When La2PdGa7 (space group P-4m2) is calculated with DFT-r2SCAN, the permittivity at 633 nm (ε1) is -7.8 and the permittivity at 633 nm (ε2) is 32. When Ir6 Mn1 Ti5 (space group P2/m) is calculated with DFT-r2SCAN, the shear modulus is 97.8 GPa, the Young's modulus is 258 GPa, the Poisson ratio is 0.32, the density is 13.6 g/cm³, the hydrostatic bulk modulus is 235 GPa and the universal anisotropy index is 0.26.